Relaxed structures from a DFT study of Na on Ga's site at the perfect basal screw dislocation in GaN (P63mc)

They can include metastable forms and reference structures, such as a clean host or a free molecule. Learned potentials proposed many of the starting structures, and made any amorphous part.

The defect in the dipole's cell (Ga287N288Na, charge -2), relaxed in r2SCAN:
576
Lattice="16.6421 -15.5336 1.5917 16.5744 15.5336 -1.592 0 0 12.7345" pbc="T T T"
N 23.246 7.477 -0.673
Ga 10.361 8.083 -0.622
N 12.202 7.448 -0.471
Ga 21.424 8.095 -0.514
N 21.425 10.056 -0.496
Ga 12.201 10.675 -0.486
N 21.421 4.873 -0.397
Ga 12.217 5.5 -0.413
N 17.73 7.462 -0.405
Ga 15.894 8.093 -0.396
N 15.893 10.044 -0.401
Ga 17.733 10.681 -0.398
N 15.898 4.868 -0.308
Ga 17.74 5.508 -0.319
N 17.729 12.633 -0.326
Ga 15.888 13.27 -0.302
N 12.2 2.262 -0.179
Ga 21.355 2.909 -0.168
N 23.023 2.118 -0.142
N 17.714 2.278 -0.121
Ga 15.891 2.916 -0.138
N 15.925 -0.316 0.145
Ga 17.761 0.331 0.127
N 21.391 -0.374 0.242
Ga 12.24 0.315 0.185
N 3.862 2.273 0.204
Ga 29.737 2.914 0.163
N 17.769 -2.904 0.332
Ga 15.934 -2.265 0.303
N 25.981 2.264 0.275
N 12.248 -2.915 0.388
Ga 21.444 -2.291 0.438
N 10.428 -0.326 0.378
Ga 23.201 0.314 0.365
Ga 10.412 -2.274 0.528
N 10.409 -5.491 0.649
Ga 7.609 2.9 0.56
N 7.612 4.849 0.612
Ga 26.039 5.47 0.581
Ga 23.308 -4.844 0.666
N 23.291 -2.899 0.652
N 27.008 -5.504 0.947
Ga 6.7 -4.863 0.929
Ga 24.197 8.083 0.877
N 6.688 -2.897 0.961
N 24.214 4.848 0.973
Ga 9.442 5.489 0.967
N 9.428 7.439 0.956
Ga 27.005 -2.255 1.065
Ga 24.167 2.887 1.074
N 20.488 7.465 1.094
Ga 13.129 8.09 1.127
N 13.131 10.037 1.112
Ga 20.5 10.679 1.112
N 28.844 -2.915 1.202
Ga 4.853 -2.276 1.171
N 27.021 -0.316 1.22
N 9.391 2.245 1.245
N 13.142 4.859 1.203
Ga 20.501 5.508 1.189
N 14.968 7.456 1.196
Ga 18.656 8.094 1.18
N 18.657 10.049 1.186
Ga 14.968 10.68 1.192
Ga 6.645 0.345 1.313
N 18.651 4.877 1.283
Ga 14.979 5.505 1.27
N 14.967 12.628 1.274
Ga 18.654 13.268 1.273
N 4.838 -0.321 1.386
N 32.535 -0.315 1.447
Ga 28.831 0.324 1.4
Ga 13.132 2.912 1.403
Ga 1.144 0.33 1.474
N 14.961 2.273 1.471
N 20.399 2.267 1.462
Ga 18.613 2.924 1.469
N 15.007 -13.26 1.709
Ga 18.68 -12.612 1.743
Ga 15.001 0.324 1.72
N 28.808 2.268 1.743
N 13.173 -0.322 1.792
N 18.662 -0.322 1.755
Ga 20.492 0.336 1.778
Ga 4.796 2.924 1.834
N 18.701 -10.661 1.904
Ga 15.012 -10.03 1.903
N 15.01 -2.907 1.91
Ga 18.689 -2.265 1.921
Ga 26.964 2.907 1.875
N 13.184 -10.67 1.96
Ga 20.535 -10.021 1.996
N 15.013 -8.078 1.984
Ga 13.168 -7.45 2.046
Ga 18.695 -7.438 2.007
N 18.696 -5.491 2.003
Ga 15.011 -4.858 1.991
N 20.52 -2.916 2.038
Ga 13.172 -2.272 1.954
Ga 9.445 0.314 1.961
N 6.59 2.239 2.023
N 20.535 -8.074 2.098
N 13.175 -5.497 2.068
Ga 20.537 -4.858 2.084
N 24.278 -0.326 2.085
N 26.995 4.855 2.142
N 9.462 -8.094 2.211
Ga 9.472 -4.859 2.25
N 9.463 -2.904 2.163
Ga 6.664 5.488 2.193
Ga 24.234 -7.447 2.308
N 24.239 -5.497 2.281
Ga 24.24 -2.254 2.262
N 7.636 -5.486 2.507
Ga 26.077 -4.853 2.524
Ga 7.638 -2.263 2.541
N 23.264 7.445 2.493
N 26.069 -2.911 2.619
N 10.385 4.848 2.599
Ga 23.273 5.479 2.575
Ga 10.361 8.085 2.562
N 12.201 7.45 2.712
Ga 21.43 8.087 2.666
N 21.432 10.047 2.687
Ga 12.203 10.675 2.698
N 3.918 -2.899 2.764
Ga 29.767 -2.264 2.818
N 7.686 -0.315 2.755
Ga 26.037 0.333 2.822
Ga 10.375 2.905 2.835
N 21.425 4.875 2.782
Ga 12.216 5.501 2.77
N 17.728 7.463 2.78
Ga 15.892 8.094 2.788
N 15.893 10.045 2.782
Ga 17.733 10.681 2.786
N 23.188 2.242 2.857
N 15.895 4.869 2.877
Ga 17.736 5.512 2.868
N 17.73 12.633 2.857
Ga 15.89 13.27 2.88
N 2.078 -0.314 3.039
N 29.779 -0.318 2.977
Ga 3.901 0.337 3.025
N 12.199 2.262 3.005
Ga 21.397 2.914 2.975
Ga 31.601 0.327 3.055
N 17.695 2.277 3.082
Ga 15.878 2.918 3.055
N 17.761 -13.257 3.312
Ga 15.926 -12.616 3.312
N 15.918 -0.317 3.333
Ga 17.75 0.332 3.32
Ga 29.738 2.916 3.34
N 21.435 -0.322 3.42
Ga 12.24 0.316 3.369
N 3.864 2.273 3.385
N 15.942 -10.665 3.482
Ga 17.774 -10.023 3.5
N 17.765 -2.902 3.522
Ga 15.93 -2.265 3.489
Ga 23.249 0.364 3.529
N 26.004 2.262 3.486
N 21.465 -10.659 3.588
Ga 12.246 -10.035 3.573
N 12.242 -8.08 3.644
N 17.774 -8.074 3.592
Ga 15.933 -7.44 3.576
N 15.936 -5.49 3.585
Ga 17.774 -4.85 3.587
N 12.246 -2.917 3.572
Ga 21.46 -2.263 3.623
N 10.428 -0.324 3.562
Ga 21.466 -7.44 3.706
N 21.47 -5.493 3.692
Ga 12.244 -4.868 3.664
Ga 10.412 -2.271 3.713
Ga 7.609 2.901 3.744
Ga 10.394 -7.458 3.789
N 10.406 -5.499 3.827
N 23.295 -2.897 3.843
N 7.612 4.849 3.795
Ga 26.051 5.489 3.782
N 23.302 -8.094 3.877
Ga 23.309 -4.843 3.854
N 27.008 -5.501 4.13
Ga 6.699 -4.852 4.117
N 6.687 -2.892 4.145
N 9.428 7.438 4.139
Ga 24.2 8.079 4.059
N 24.227 4.87 4.162
Ga 9.442 5.489 4.151
Ga 27.009 -2.258 4.25
Ga 24.216 2.914 4.284
N 20.494 7.465 4.274
Ga 13.128 8.09 4.311
N 13.132 10.036 4.294
Ga 20.502 10.677 4.294
N 28.848 -2.915 4.385
Ga 4.851 -2.273 4.355
N 27.03 -0.319 4.399
N 9.39 2.247 4.429
N 13.14 4.86 4.386
Ga 20.504 5.509 4.376
N 14.967 7.457 4.379
Ga 18.658 8.096 4.363
N 18.658 10.049 4.369
Ga 14.969 10.68 4.375
Ga 6.644 0.346 4.497
N 18.658 4.877 4.464
Ga 14.976 5.506 4.454
N 14.972 12.627 4.457
Ga 18.654 13.268 4.457
N 4.837 -0.319 4.57
N 32.539 -0.315 4.626
Ga 28.84 0.324 4.585
N 20.459 2.28 4.613
Ga 13.127 2.913 4.589
Ga 18.644 2.923 4.641
Ga 1.148 0.33 4.655
N 14.952 2.272 4.659
N 15.006 -13.258 4.886
Ga 18.684 -12.611 4.923
N 18.681 -0.311 4.935
Ga 14.997 0.324 4.907
N 28.829 2.269 4.922
N 13.171 -0.322 4.977
Ga 20.516 0.348 4.968
Ga 4.795 2.924 5.018
N 13.185 -10.668 5.141
N 18.703 -10.66 5.085
Ga 15.014 -10.027 5.086
N 15.008 -2.906 5.096
Ga 13.171 -2.272 5.139
Ga 18.696 -2.258 5.105
Ga 9.444 0.316 5.145
Ga 26.993 2.913 5.079
Ga 20.536 -10.02 5.179
N 15.012 -8.075 5.167
Ga 13.167 -7.445 5.229
Ga 18.698 -7.434 5.19
N 18.701 -5.486 5.187
Ga 15.011 -4.856 5.175
N 20.53 -2.898 5.218
N 6.589 2.239 5.207
N 20.536 -8.074 5.281
N 13.175 -5.494 5.251
Ga 20.542 -4.845 5.267
N 9.463 -2.905 5.345
N 24.276 -0.295 5.265
N 27.007 4.862 5.329
N 9.466 -8.084 5.398
Ga 9.471 -4.861 5.431
Ga 24.24 -2.231 5.449
Ga 6.663 5.488 5.377
Ga 24.234 -7.447 5.492
N 24.24 -5.499 5.464
N 7.633 -5.491 5.685
Ga 26.075 -4.85 5.708
Ga 7.639 -2.26 5.725
N 23.265 7.452 5.67
Ga 10.362 8.084 5.745
N 26.067 -2.908 5.801
N 10.385 4.848 5.783
Ga 23.279 5.488 5.773
N 3.917 -2.9 5.946
N 7.686 -0.313 5.938
N 12.202 7.449 5.896
Ga 21.43 8.088 5.852
N 21.432 10.048 5.87
Ga 12.205 10.672 5.881
Ga 29.773 -2.265 6.002
Ga 26.05 0.339 6.008
N 23.224 2.282 5.965
Ga 10.374 2.906 6.02
N 21.427 4.887 5.966
Ga 12.216 5.5 5.954
Ga 17.737 5.512 6.049
N 17.728 7.464 5.96
Ga 15.892 8.095 5.971
N 15.893 10.045 5.966
Ga 17.733 10.682 5.969
N 17.73 12.634 6.041
N 15.896 4.869 6.058
Ga 15.889 13.27 6.066
N 2.076 -0.314 6.224
N 29.794 -0.321 6.153
Ga 3.9 0.338 6.21
Ga 31.611 0.327 6.235
N 12.197 2.262 6.191
N 17.707 2.28 6.249
Ga 15.886 2.918 6.232
Ga 21.421 2.928 6.158
N 17.768 -13.258 6.49
Ga 15.937 -12.613 6.487
N 15.926 -0.314 6.515
Ga 17.762 0.336 6.502
Ga 29.776 2.924 6.51
N 21.454 -0.305 6.604
Ga 12.239 0.317 6.553
N 3.862 2.274 6.569
N 26.025 2.26 6.649
N 15.947 -10.663 6.661
Ga 17.777 -10.021 6.682
N 17.77 -2.898 6.704
Ga 15.934 -2.263 6.672
N 10.427 -0.324 6.746
Ga 23.265 0.409 6.745
N 21.465 -10.659 6.772
Ga 12.254 -10.028 6.759
N 12.246 -8.074 6.827
N 17.776 -8.072 6.773
Ga 15.935 -7.437 6.758
N 15.938 -5.487 6.767
Ga 12.245 -4.865 6.848
Ga 17.777 -4.846 6.77
N 12.246 -2.915 6.756
Ga 21.471 -2.248 6.809
Ga 21.466 -7.439 6.888
N 21.47 -5.491 6.873
Ga 10.412 -2.27 6.896
Ga 7.608 2.9 6.928
Ga 10.398 -7.45 6.978
N 10.407 -5.493 7.009
Ga 23.309 -4.841 7.035
N 23.299 -2.898 7.022
N 7.612 4.849 6.979
Ga 26.052 5.492 6.975
N 23.302 -8.095 7.06
Ga 24.201 8.095 7.238
N 27.01 -5.504 7.31
Ga 6.699 -4.849 7.299
N 6.687 -2.89 7.326
N 24.231 4.872 7.342
Ga 9.441 5.489 7.335
N 9.429 7.438 7.323
Ga 27.019 -2.261 7.432
Ga 4.851 -2.272 7.537
Ga 24.228 2.906 7.494
N 20.488 7.468 7.455
Ga 13.13 8.088 7.495
Ga 18.656 8.096 7.545
N 13.132 10.033 7.479
Ga 20.5 10.681 7.477
N 28.857 -2.921 7.567
N 27.061 -0.334 7.565
N 9.389 2.246 7.614
N 13.142 4.86 7.57
N 18.652 4.883 7.645
Ga 14.979 5.505 7.638
Ga 20.502 5.512 7.562
N 14.969 7.455 7.563
N 18.656 10.05 7.552
Ga 14.968 10.68 7.559
N 14.97 12.628 7.642
Ga 18.653 13.268 7.641
Ga 6.644 0.346 7.682
N 4.836 -0.319 7.753
N 32.535 -0.315 7.815
Ga 1.145 0.33 7.842
Ga 28.859 0.329 7.76
N 14.96 2.273 7.84
N 20.441 2.294 7.773
Ga 13.132 2.912 7.772
Ga 18.642 2.931 7.817
N 15.034 -13.259 8.06
Ga 18.681 -12.611 8.108
N 18.692 -0.308 8.116
Ga 15.001 0.325 8.088
N 28.892 2.27 8.074
N 13.174 -0.321 8.159
Ga 20.531 0.368 8.15
Ga 4.793 2.924 8.203
Ga 27.052 2.906 8.227
N 13.198 -10.661 8.319
N 18.701 -10.661 8.269
Ga 15.023 -10.024 8.268
N 15.018 -8.073 8.349
N 15.01 -2.905 8.278
Ga 13.172 -2.271 8.322
Ga 18.702 -2.253 8.287
Ga 9.444 0.314 8.33
Ga 20.535 -10.021 8.362
Ga 13.173 -7.443 8.413
Ga 18.698 -7.434 8.374
N 13.177 -5.491 8.434
N 18.702 -5.486 8.369
Ga 15.013 -4.854 8.358
Ga 20.543 -4.844 8.448
N 20.534 -2.898 8.395
N 24.336 -0.339 8.425
N 6.588 2.239 8.391
N 20.536 -8.075 8.463
N 9.463 -2.9 8.528
N 27.02 4.867 8.504
N 9.467 -8.076 8.58
N 24.242 -5.499 8.646
Ga 9.474 -4.854 8.615
Ga 24.259 -2.248 8.627
Ga 6.663 5.487 8.56
Ga 24.234 -7.448 8.675
N 23.25 7.493 8.829
N 7.637 -5.477 8.864
Ga 26.081 -4.857 8.892
Ga 7.638 -2.263 8.911
Ga 10.362 8.082 8.93
N 26.083 -2.921 8.985
N 23.147 2.144 8.965
N 10.385 4.848 8.967
Ga 23.278 5.514 8.954
Ga 21.426 8.099 9.03
N 3.916 -2.897 9.128
N 7.685 -0.315 9.123
N 21.424 4.887 9.143
Ga 12.217 5.499 9.138
N 12.203 7.448 9.08
N 17.729 7.464 9.146
N 15.892 10.045 9.15
N 21.424 10.059 9.055
Ga 12.204 10.67 9.066
Ga 29.768 -2.266 9.188
Ga 26.104 0.344 9.173
Ga 10.375 2.905 9.203
N 15.898 4.869 9.243
Ga 17.74 5.511 9.234
Ga 15.893 8.094 9.155
Ga 17.732 10.681 9.153
N 17.729 12.634 9.225
Ga 15.888 13.269 9.25
N 29.781 -0.321 9.349
Ga 21.462 2.924 9.314
N 2.075 -0.314 9.409
Ga 3.899 0.337 9.395
Ga 31.601 0.326 9.426
N 12.199 2.262 9.373
N 17.713 2.28 9.431
Ga 15.891 2.918 9.416
N 17.765 -13.258 9.678
Ga 15.931 -12.616 9.679
N 15.927 -0.314 9.696
Ga 12.239 0.316 9.736
Ga 17.764 0.335 9.68
N 26.198 2.187 9.729
Ga 29.749 2.909 9.71
N 15.945 -10.665 9.849
N 21.463 -0.317 9.782
Ga 23.286 0.416 9.834
N 3.861 2.273 9.755
Ga 12.258 -10.028 9.941
Ga 17.776 -10.024 9.867
Ga 15.934 -7.439 9.944
N 12.248 -2.913 9.939
N 17.77 -2.9 9.883
Ga 15.935 -2.263 9.854
N 10.428 -0.325 9.93
N 21.464 -10.66 9.956
N 12.254 -8.071 10.008
N 17.776 -8.075 9.956
N 15.937 -5.489 9.951
Ga 12.247 -4.863 10.033
Ga 17.776 -4.848 9.952
Ga 21.475 -2.254 9.988
Ga 21.467 -7.442 10.07
N 21.472 -5.496 10.052
Ga 10.412 -2.273 10.082
Ga 7.608 2.9 10.112
Ga 26.026 5.495 10.145
N 23.302 -8.097 10.244
Ga 10.406 -7.444 10.159
N 10.41 -5.485 10.19
Ga 23.31 -4.845 10.218
N 23.303 -2.902 10.203
N 7.612 4.848 10.163
Ga 24.201 8.039 10.425
N 27.009 -5.506 10.499
Ga 6.701 -4.861 10.488
N 6.688 -2.895 10.512
N 24.218 5.081 10.505
Ga 9.442 5.487 10.518
N 9.428 7.437 10.507
Ga 27.011 -2.27 10.624
N 20.494 7.465 10.64
Ga 4.852 -2.275 10.722
Ga 20.51 5.503 10.741
N 14.968 7.455 10.747
Ga 13.13 8.088 10.679
Ga 18.661 8.094 10.73
N 13.132 10.035 10.665
N 18.656 10.049 10.737
Ga 14.968 10.679 10.743
Ga 20.498 10.682 10.663
N 28.852 -2.923 10.754
N 27.036 -0.349 10.791
N 9.39 2.246 10.797
Na 24.273 2.852 10.817
N 13.142 4.859 10.753
N 18.658 4.876 10.831
Ga 14.979 5.505 10.821
N 14.968 12.627 10.827
Ga 18.653 13.269 10.825
N 4.837 -0.32 10.937
Ga 6.644 0.345 10.865
N 32.534 -0.316 11.001
Ga 1.143 0.33 11.026
Ga 28.83 0.323 10.957
N 14.961 2.272 11.021
N 20.47 2.277 10.96
Ga 13.133 2.912 10.955
Ga 18.658 2.921 10.995
N 15.018 -13.261 11.257
Ga 18.68 -12.612 11.294
N 13.174 -0.321 11.343
N 18.686 -0.313 11.295
Ga 15.002 0.324 11.27
Ga 20.53 0.343 11.324
N 28.838 2.264 11.299
Ga 4.794 2.924 11.386
Ga 26.973 2.885 11.369
N 13.19 -10.672 11.509
N 18.7 -10.661 11.454
Ga 15.015 -10.03 11.455
Ga 20.535 -10.022 11.547
N 15.015 -8.078 11.534
Ga 15.012 -4.856 11.542
N 15.011 -2.906 11.461
Ga 13.173 -2.271 11.505
Ga 18.7 -2.26 11.467
Ga 9.444 0.314 11.513
N 20.536 -8.075 11.647
Ga 13.169 -7.448 11.599
Ga 18.696 -7.439 11.557
N 13.175 -5.495 11.62
N 18.697 -5.492 11.552
Ga 20.539 -4.858 11.625
N 20.527 -2.918 11.567
N 24.273 -0.304 11.631
N 6.589 2.238 11.574
N 9.462 -2.909 11.713
N 27 4.838 11.686
Ga 6.663 5.487 11.744
N 9.492 -8.055 11.758
N 24.239 -5.502 11.831
Ga 9.467 -4.87 11.801
Ga 24.24 -2.236 11.805
Ga 24.233 -7.45 11.858
N 7.634 -5.503 12.054
Ga 26.074 -4.856 12.077
Ga 7.639 -2.265 12.093
Ga 23.278 5.492 12.099
N 26.063 -2.917 12.174
N 10.386 4.848 12.151
N 3.916 -2.896 12.314
N 7.686 -0.316 12.306
Ga 29.768 -2.266 12.37
Ga 26.023 0.336 12.366
Ga 10.376 2.905 12.386
N 29.78 -0.322 12.534
N 2.075 -0.313 12.592
Ga 3.9 0.336 12.578
Ga 31.598 0.326 12.609
N 17.761 -13.258 12.864
Ga 15.925 -12.617 12.866
N 15.943 -10.667 13.035
N 21.464 -10.66 13.14
Ga 12.242 -10.043 13.122
Ga 17.774 -10.025 13.052
N 17.774 -8.076 13.141
Ga 15.933 -7.441 13.127
N 15.936 -5.491 13.135
Ga 17.775 -4.852 13.135
N 12.247 -8.084 13.197
N 21.467 -5.494 13.239
Ga 12.245 -4.865 13.217
Ga 10.4 -7.451 13.342
Ga 21.466 -7.441 13.255
N 23.301 -8.095 13.429
